First-principles data

hexagonal zinc oxide (11-20)/α-CaF2(110) stack, coincidence cell 3 / r2SCAN+rVV10 with HSE06 band edges / VBO (ZnO − CaF2) 2.73 eV / CBO (ZnO − CaF2) -4.24 eV
cubic gallium nitride (100)/tetragonal HgCdTe2(001) [zincblende (100)] stack / r2SCAN+rVV10 with HSE06 band edges / VBO (GaN − HgCdTe2) -1.60 eV / CBO (GaN − HgCdTe2) 0.967 eV
rhombohedral lithium tantalate (11-20)/cubic lanthanum hafnate (110) stack / r2SCAN+rVV10 with HSE06 band edges / VBO (LiTaO3 − La2Hf2O7) -0.601 eV / CBO (LiTaO3 − La2Hf2O7) -1.26 eV
rhombohedral Ba3Nb2O8(0001)/cubic lead sulfide (100) stack / r2SCAN+rVV10 with HSE06 band edges / VBO (Ba3Nb2O8 − PbS) -3.09 eV / CBO (Ba3Nb2O8 − PbS) 2.66 eV
rhombohedral sodium azide (01-12)/indium monoselenide (0001) (P63/mmc) stack / r2SCAN+rVV10 with HSE06 band edges / VBO (NaN3 − InSe) -0.372 eV / CBO (NaN3 − InSe) 3.74 eV
cubic potassium magnesium fluoride (100)/cubic strontium zirconate (100) stack / r2SCAN+rVV10 with HSE06 band edges / VBO (KMgF3 − SrZrO3) -3.73 eV / CBO (KMgF3 − SrZrO3) 1.22 eV
Fm-3m CaO(100) on Cmc21 Mg2PN3(100) / r2SCAN+rVV10 with HSE06 band edges / VBO (CaO − Mg2PN3) -1.44 eV / CBO (CaO − Mg2PN3) -1.28 eV
Fm-3m NaI(100) on Fm-3m MnO(100) / r2SCAN+rVV10 with HSE06 band edges / VBO (NaI − MnO) -1.66 eV / CBO (NaI − MnO) -0.202 eV
R-3m CuAlO2(01-12) on F-43m CuBr(110) / r2SCAN+rVV10 with HSE06 band edges / VBO (CuAlO2 − CuBr) -0.594 eV / CBO (CuAlO2 − CuBr) 0.716 eV
hexagonal aluminum nitride (11-20)/orthorhombic disilicon dinitride oxide (110) stack / r2SCAN+rVV10 with HSE06 band edges / VBO (AlN − Si2N2O) 0.710 eV / CBO (AlN − Si2N2O) -0.296 eV
rhombohedral magnesium titanate (10-14)/cubic barium zirconate (110) stack / r2SCAN+rVV10 with HSE06 band edges / VBO (MgTiO3 − BaZrO3) -0.610 eV / CBO (MgTiO3 − BaZrO3) -0.0225 eV
cubic perovskite potassium tantalate (110)/cubic zirconia(110) stack / r2SCAN+rVV10 with HSE06 band edges / VBO (KTaO3 − ZrO2) -0.607 eV / CBO (KTaO3 − ZrO2) -2.17 eV
γ-Li3PO4(100)/tetragonal platinum(II) sulfide (110) stack / r2SCAN+rVV10 with HSE06 band edges / VBO (Li3PO4 − PtS) -3.39 eV / CBO (Li3PO4 − PtS) 3.01 eV
cubic zinc selenide (100)/t-HfO2(001) stack / r2SCAN+rVV10 with HSE06 band edges / VBO (ZnSe − HfO2) 3.69 eV / CBO (ZnSe − HfO2) -0.275 eV
hexagonal boron nitride (0001)/cubic magnesium stannide (111) stack / r2SCAN+rVV10 with HSE06 band edges / VBO (BN − Mg2Sn) -3.95 eV / CBO (BN − Mg2Sn) 1.53 eV
R-3c InF3(01-12) on F-43m ZnSe(110) / r2SCAN+rVV10 with HSE06 band edges / VBO (InF3 − ZnSe) -4.62 eV / CBO (InF3 − ZnSe) -0.521 eV
hexagonal aluminum nitride (0001)B/silicon carbide (111)A (F-43m) stack, coincidence cell 2 / r2SCAN+rVV10 with HSE06 band edges / VBO (AlN − SiC) -2.38 eV / CBO (AlN − SiC) 1.04 eV; vs observed: the interface of AlN with SiC: valence band offset = 1.4 eV (in size, (0001) face); the interface of SiC with AlN: conduction band offset = 1.7 eV (AlN's edge is the higher, SiC is the 4H polytype)
cubic gallium arsenide (110)/tetragonal Bi2OS2(001) stack, coincidence cell 2 / r2SCAN+rVV10 with HSE06 band edges / VBO (GaAs − Bi2OS2) 0.527 eV / CBO (GaAs − Bi2OS2) 0.893 eV
hexagonal magnesium telluride (10-10)/orthorhombic cesium lead bromide (010) stack / r2SCAN+rVV10 with HSE06 band edges / VBO (MgTe − CsPbBr3) -0.0466 eV / CBO (MgTe − CsPbBr3) 1.40 eV
rhombohedral barium hexafluorosilicate (11-20)/hexagonal CaIn2P2(0001) stack / r2SCAN+rVV10 with HSE06 band edges / VBO (BaSiF6 − CaIn2P2) -6.59 eV / CBO (BaSiF6 − CaIn2P2) 2.59 eV
hexagonal cadmium sulfide (10-10)/rhombohedral RbLuS2(10-14) stack, coincidence cell 3 / r2SCAN+rVV10 with HSE06 band edges / VBO (CdS − RbLuS2) -0.439 eV / CBO (CdS − RbLuS2) -1.48 eV
cubic strontium chloride (111)/cubic cadmium sulfide (111)A stack / r2SCAN+rVV10 with HSE06 band edges / VBO (SrCl2 − CdS) -1.57 eV / CBO (SrCl2 − CdS) 2.97 eV
P-3m1 MgI2(0001) on P-31m PbSb2O6(11-20), fit 3 / r2SCAN+rVV10 with HSE06 band edges / VBO (MgI2 − PbSb2O6) 0.634 eV / CBO (MgI2 − PbSb2O6) 1.56 eV
Pm-3m KMgF3(100) on P-43m Cu3TaSe4(100) / r2SCAN+rVV10 with HSE06 band edges / VBO (KMgF3 − Cu3TaSe4) -4.00 eV / CBO (KMgF3 − Cu3TaSe4) 3.40 eV
cubic cadmium fluoride (110)/cubic SrN2O6(110) stack / r2SCAN+rVV10 with HSE06 band edges / VBO (CdF2 − SrN2O6) -0.524 eV / CBO (CdF2 − SrN2O6) -1.08 eV
hexagonal beryllium oxide (10-10)/rhombohedral RbDyO2(10-11) stack / r2SCAN+rVV10 with HSE06 band edges (remark: 4f levels left out) / VBO (BeO − RbDyO2) -3.13 eV / CBO (BeO − RbDyO2) 1.43 eV
Fm-3m MgO(100) on P4/nmm AgLaOS(001), fit 2 / r2SCAN+rVV10 with HSE06 band edges / VBO (MgO − AgLaOS) -2.46 eV / CBO (MgO − AgLaOS) 1.84 eV
zircon gadolinium vanadate (100)/cubic cadmium telluride (110) stack / r2SCAN+rVV10 with HSE06 band edges (remark: 4f levels left out) / VBO (GdVO4 − CdTe) -3.18 eV / CBO (GdVO4 − CdTe) -0.0136 eV
Fd-3m Si(111) on R-3m RbTmO2(10-14) / r2SCAN+rVV10 with HSE06 band edges (remark: 4f levels left out) / VBO (Si − RbTmO2) 2.29 eV / CBO (Si − RbTmO2) -1.71 eV
cubic sodium fluoride (100)/hexagonal gallium nitride (10-10) stack / r2SCAN+rVV10 with HSE06 band edges / VBO (NaF − GaN) -4.45 eV / CBO (NaF − GaN) 1.18 eV
B1 potassium fluoride (100)/monoclinic AlGa3N4(010) [wurtzite (11-20)] stack / r2SCAN+rVV10 with HSE06 band edges / VBO (KF − AlGa3N4) -4.46 eV / CBO (KF − AlGa3N4) 0.204 eV
rhombohedral indium monoselenide (0001)/rhombohedral aluminum fluoride (01-12) stack / r2SCAN+rVV10 with HSE06 band edges / VBO (InSe − AlF3) 7.73 eV / CBO (InSe − AlF3) -1.90 eV